{"formula": "Sn substituting for Cu at the Σ5 (310)[001] symmetric tilt grain boundary in θ-CuAl2", "case": "segregant areal density 1.1 nm^-2", "xc": "RPBE", "remark": "not checked against measurements; may include another fault beside the boundary", "segregation energy relative to the equivalent site in bulk CuAl2 (negative if bound), most stable site [eV]": -0.25}